According to hybrid DFT (HSE06), Ti on Al's site in a stack of amorphous Al2O3 between Mo(110) electrodes with 6.2 more O per nm² (9.4 Å from the electrode's outer plane at interface 2, in the amorphous Al2O3, at a site bonded to 4 O, 8.9×10¹³ per cm²) (remark: one site in one model) has a charge state at the electrode's Fermi level of 0.00 e, a number of Bader electrons that the electrode gains from the defect of -0.01, a length of the Ti atom's shortest bond, to O of 1.790 Å and a Bader charge of the Ti atom of 1.99 e.